{"formula": "WC-type niobium(III) nitride", "case": "strained +4.5% in shear between [112̄0] and [11̄00]", "xc": "LDA", "density of states within about 0.2 eV of the Fermi level [states/eV per atom]": 0.112, "energy relative to the unstrained cell [meV/atom]": 13.10, "shear stress [GPa]": 9.041}
{"formula": "MoNi7", "sg": "P-6m2", "case": "+1% biaxial strain in the (0001) plane", "xc": "HSE06", "density of states within about 0.2 eV of the Fermi level [states/eV per atom]": 0.539, "energy relative to the unstrained cell [meV/atom]": 2.753, "mean in-plane stress, positive in tension [GPa]": 3.974}
{"formula": "TaWZr₂C₄", "sg": "No. 166", "case": "lattice fixed to that of VWZr₂C₄", "xc": "r²SCAN", "density of states within about 0.2 eV of the Fermi level [states/eV per atom]": 0.278}
{"formula": "Sn4C2TeSe", "sg": "P-6m2", "case": "at 6 GPa", "xc": "HSE06", "remark": "doubtful", "density of states within about 0.2 eV of the Fermi level [states/eV per atom]": 0.281}
{"formula": "Ag2Se", "sg": "P-3m1", "xc": "r²SCAN", "density of states within about 0.2 eV of the Fermi level [states/eV per atom]": 0.165, "elastic constant C11 [GPa]": 106.7, "elastic constant C12 [GPa]": 61.76, "elastic constant C13 [GPa]": 51.77, "elastic constant C33 [GPa]": 66.73, "elastic constant C44 [GPa]": 8.82}
{"formula": "NaCl-type gallium monotelluride", "case": "at 4 GPa", "xc": "PBEsol", "density of states within about 0.2 eV of the Fermi level [states/eV per atom]": 0.357, "mean Fermi velocity [10⁵ m/s]": 12.58}
{"formula": "beta-molybdenum digermanide", "xc": "SG4", "density of states within about 0.2 eV of the Fermi level [states/eV per atom]": 0.230, "mean Fermi velocity [10⁵ m/s]": 4.034}
{"formula": "La2IrGe", "sg": "P21/m", "xc": "rMS-RPBEl", "density of states within about 0.2 eV of the Fermi level [states/eV per atom]": 0.833}
{"formula": "Sr₂CuPd₃P₄", "sg": "No. 115", "case": "+3% biaxial strain parallel to (001)", "xc": "r²SCAN", "remark": "doubtful", "density of states within about 0.2 eV of the Fermi level [states/eV per atom]": 0.403, "energy relative to the unstrained cell [meV/atom]": 13.23}
{"formula": "TaRh₅", "sg": "No. 65", "case": "+1% biaxial strain parallel to (010)", "xc": "OFR2", "density of states within about 0.2 eV of the Fermi level [states/eV per atom]": 0.801}
{"formula": "Zr₂FeGaC", "sg": "No. 123", "xc": "vdW-DF2", "remark": "not the ground state", "density of states within about 0.2 eV of the Fermi level [states/eV per atom]": 0.637, "spin polarisation near the Fermi level [%]": 8.10, "largest spin moment on one atom [μB]": 1.845}
{"formula": "LaP2", "sg": "Fm-3m", "xc": "rSCAN", "density of states within about 0.2 eV of the Fermi level [states/eV per atom]": 1.035, "mean Fermi velocity [10⁵ m/s]": 5.361}
{"formula": "CeIrAl₄Ga₂", "sg": "No. 123", "case": "at 1.5 GPa", "xc": "PBEsol", "density of states within about 0.2 eV of the Fermi level [states/eV per atom]": 0.872}
{"formula": "YGeSi", "sg": "Cmcm", "xc": "WC", "density of states within about 0.2 eV of the Fermi level [states/eV per atom]": 0.425}
{"formula": "SrWAs₃", "sg": "No. 12", "xc": "HSE06", "density of states within about 0.2 eV of the Fermi level [states/eV per atom]": 0.270}
{"formula": "Ru₃Al₄", "sg": "No. 166", "xc": "HSE06", "density of states within about 0.2 eV of the Fermi level [states/eV per atom]": 0.307}
{"formula": "Zr₂GeC MAX phase", "sg": "No. 194", "case": "+0.75% biaxial strain parallel to (0001)", "xc": "mTASK", "density of states within about 0.2 eV of the Fermi level [states/eV per atom]": 0.342}
{"formula": "Mn₂Te", "sg": "No. 63", "xc": "HSE06", "remark": "not the ground state", "density of states within about 0.2 eV of the Fermi level [states/eV per atom]": 0.432, "spin polarisation near the Fermi level [%]": -11.23, "largest spin moment on one atom [μB]": 3.789}
{"formula": "La₂Rh₃Zn", "sg": "No. 166", "xc": "PBEsol", "density of states within about 0.2 eV of the Fermi level [states/eV per atom]": 0.507, "shear modulus (Hill average) [GPa]": 38.97, "Young's modulus (Hill average) [GPa]": 106.1, "elastic constant C11 [GPa]": 189.2, "elastic constant C12 [GPa]": 74.00, "elastic constant C13 [GPa]": 102.0}
{"formula": "ordered Cd₀.₇₅Hg₀.₂₅Te", "sg": "No. 221", "xc": "WC", "density of states within about 0.2 eV of the Fermi level [states/eV per atom]": 0.466}
{"formula": "CaRhSe₃", "sg": "No. 63", "case": "+2% biaxial strain parallel to (001)", "xc": "HSE06", "density of states within about 0.2 eV of the Fermi level [states/eV per atom]": 0.328}
{"formula": "Hf₂OF₅", "sg": "No. 71", "xc": "SCAN+rVV10", "density of states within about 0.2 eV of the Fermi level [states/eV per atom]": 0.359}
{"formula": "Ta3MoN2", "sg": "P3m1", "case": "-3% biaxial strain in the (0001) plane", "xc": "optB88-vdW", "density of states within about 0.2 eV of the Fermi level [states/eV per atom]": 0.510}
{"formula": "Ta₂Ru₄CoNi", "sg": "No. 123", "xc": "TM", "density of states within about 0.2 eV of the Fermi level [states/eV per atom]": 0.989}
{"formula": "La5As4Bi", "sg": "I4/mmm", "case": "-3% uniaxial strain along [110]", "xc": "v2-sregTM", "density of states within about 0.2 eV of the Fermi level [states/eV per atom]": 0.081}
{"formula": "Mg₂AlSi₂", "sg": "No. 71", "case": "ε_[010] = -1.6%, uniaxial", "xc": "r²SCAN+D3(BJ)", "density of states within about 0.2 eV of the Fermi level [states/eV per atom]": 0.316, "energy relative to the unstrained cell [meV/atom]": 3.055, "uniaxial stress, positive in tension [GPa]": -3.503}
{"formula": "KFeO₃", "sg": "No. 221", "xc": "HSE06", "density of states within about 0.2 eV of the Fermi level [states/eV per atom]": 0.261, "spin polarisation near the Fermi level [%]": -50.64, "shear modulus (Hill average) [GPa]": 85.58, "Young's modulus (Hill average) [GPa]": 207.5, "elastic constant C11 [GPa]": 234.3, "elastic constant C44 [GPa]": 85.60}
{"formula": "Cu₂NiSn", "sg": "No. 123", "xc": "PBEsol", "density of states within about 0.2 eV of the Fermi level [states/eV per atom]": 0.446, "mean Fermi velocity [10⁵ m/s]": 7.002, "shear modulus (Hill average) [GPa]": 53.76, "Young's modulus (Hill average) [GPa]": 144.3, "elastic constant C11 [GPa]": 200.6, "elastic constant C12 [GPa]": 146.5}
{"formula": "IrSnS₄", "sg": "No. 10", "xc": "r²SCAN+D3(BJ)", "density of states within about 0.2 eV of the Fermi level [states/eV per atom]": 0.441}
{"formula": "OsAl2B2", "sg": "P4/mbm", "xc": "MGGAC", "density of states within about 0.2 eV of the Fermi level [states/eV per atom]": 0.185}
{"formula": "Hf₂VS₄Te₂", "sg": "No. 8", "xc": "r²SCAN+D3(BJ)", "density of states within about 0.2 eV of the Fermi level [states/eV per atom]": 0.348, "spin polarisation near the Fermi level [%]": 65.11, "largest spin moment on one atom [μB]": 1.554}
{"formula": "LaIrSbO₆", "sg": "No. 149", "xc": "MS-B86bl", "density of states within about 0.2 eV of the Fermi level [states/eV per atom]": 0.503, "spin polarisation near the Fermi level [%]": -94.02, "largest spin moment on one atom [μB]": 0.650}